Simulation summary

Within r2SCAN+rVV10//rev-vdW-DF2, CHCN adsorbed on N/Ti-terminated TiN(100) (remark: the same calculation in rev-vdW-DF2 missed its lab check) is found to have a formation energy referenced to gas-phase CH<sub>4</sub>, NH<sub>3</sub> and H<sub>2</sub> of 3.75 eV.
Al/Ir-terminated IrAl(110) with adsorbed C<sub>2</sub>H<sub>5</sub> was studied in rev-vdW-DF2 (remark: this method missed its lab check), where its formation energy ΔE<sub>f</sub> with respect to gaseous CH<sub>4</sub> and H<sub>2</sub> equals 1.03 eV.